First-principles data

## Cu₂ZnGeTe₄ (I-42m), Pt_{Zn}, 1 in every 4 substituted
HSE06 results
calculated energy of the lowest unoccupied state relative to the highest occupied state: 0.000 eV

## (010)-oriented Li₃SbNi₂O₆ surface (C2/m), 8.9 Å slab
HSE06 results
mean nearest-neighbour (NN) spacing: 1.983 angstrom
extent of the slab's atomic coordinates along the surface normal: 7.204 angstrom
minimum distance between any two atoms: 1.935 angstrom

## Au₂Zn₂Al, (010)-cut slab, thickness: approx. 14 Å, indexing: ordered cell, substitution: Pd for outermost Au
WC results
remark: doubtful: the cells may differ in a second way, such as a distortion that only some of them made, so their differences needn't come from the stated change
workfunction: 4.38 eV

## CaRhN (P4/mmm), F_{N}, 1 in every 8 substituted
SevenNet-l3i5 (machine-learned potential) results
substitutional energy: -2.00 eV